Simulation summary

1. GaN, N-site Si (Si_N), charge 0, spin 1/2, about C1 symmetry, nucleus: Ga with 3 N at 1.95 Å and 1 Si at 2.22 Å, 2.22 Å from the atom with the most spin: DD-PBE0 on HSE06 geometries (remark: the isotropic part lacks core polarization) isotropic ⁶⁹Ga hyperfine coupling a -58.3 MHz, axial ⁶⁹Ga hyperfine coupling b (A∥ = a + 2b) -1.97 MHz
2. β-Ga2O3 (C2/m), Mg on Ga's site, charge +1, spin 1, on the Ga site with 6 O at a mean 2.00 Å, about C1 symmetry, nucleus: Ga with 4 O at 1.82 to 1.90 Å, 4.3 Å from the atom with the most spin, mean of 2 alike: r2SCAN on HSE06 geometries (remark: the isotropic part lacks core polarization; in a test radical the isotropic part was over 25% off the all-electron value) isotropic ⁶⁹Ga hyperfine coupling a -23.1 MHz, axial ⁶⁹Ga hyperfine coupling b (A∥ = a + 2b) 0.49 MHz